Task: estimate the TASK result for an N dangling bond (backed by two Si) near the interface of nitrided SiO2 on Si(110) (0.2 Å into the Si from interface 2) (remark: one site in one model; shallow levels aren't counted; the defect moves or rebonds away from this site).
Answer: most stable defect charge state with the Fermi energy at the top of the silicon valence band 1 e and most stable charge state for a Fermi level at the Si conduction-band edge 0.00 e

Q: What does TASK give for interstitial H near the interfaces of HfO2 on an interfacial SiO2 layer on Si(110) (2.7 Å into the amorphous SiO2 from interface 3, the second interface of SiO2 with HfO2, bonded to 1 O at charge +1, bonded to 1 Hf at charge -1) (remark: one site in one model; shallow levels aren't counted; its depth differs with its charge)?
A: The most stable defect charge state with the Fermi energy at the top of the silicon valence band is 1 e and the most stable charge state for a Fermi level at the Si conduction-band edge is -1 e.